First-principles data

HfZr2Ti3N6 (C2/m), (100) surface, 9.3 Å film; SevenNet-0 (machine-learned potential); surface energy 2.18 J/m2